DFT results

HSE06 on r²SCAN geometries predicts that B-doped Si3Ge (P-4m2, 1.04% of Si sites substituted, 3.8×10²⁰ cm⁻³) (ordered-alloy host, neutral dopant superlattice, 4 Si nearest neighbors, lattice fixed at the undoped r2SCAN value, -42m site, without SOC) (remark: not checked against measurements; another form is close in energy, and other methods may prefer it) has an energy of the conduction valley at 0.33 of the way from Γ to Z relative to the band edge (undoped host) of 0.180 eV and a change on doping in the energy of the conduction valley at 0.33 of the way from Γ to Z relative to the band edge of 0.018 eV. r2SCAN predicts that Be-doped Si3Ge (P-4m2, 6.25% of Ge sites substituted, 7.5×10²⁰ cm⁻³) (periodically doped ordered alloy, neutral impurities, r2SCAN cell parameters from before doping, excluding SOC) (remark: not checked against measurements) has an energy of the conduction valley at 0.33 of the way from Γ to Z relative to the band edge (undoped host) of 0.189 eV and a change on doping in the energy of the conduction valley at 0.33 of the way from Γ to Z relative to the band edge of -0.025 eV.